Computed values

When the reaction Ru(cymene)(chd)* → Ru(cyclo[C(C(CH3)2)CHCHC(CH3)CHCH])(chd)* + H* on Ru(0001) precovered with 0.6 cymene per nm² (1.59 nm² cell, chd: 1,3-cyclohexadiene, cymene: p-cymene) is calculated with harmonic transition-state theory on rev-vdW-DF2 (remark: this method missed its lab check on clean surfaces' barriers; any barrier to entering the layer is left out; may be too fast, as any rise to the separated fragments isn't counted), the log10 of the reaction probability per collision from the gas (300 °C, if the layer doesn't block it) is 0.0.
When the dissociation of adsorbed HCOOH into adsorbed COOH and H on Mo(110) with 2.3 preadsorbed Cp ligands per nm² (simulation cell of 1.75 nm² in the surface plane) is calculated with harmonic transition-state theory on optB88-vdW//rev-vdW-DF2 (remark: the same calculation in rev-vdW-DF2 missed its lab check on clean surfaces' barriers; any barrier to entering the layer is left out), the log10 of the reaction probability per collision from the gas (300 °C, if the layer doesn't block it) is 0.0.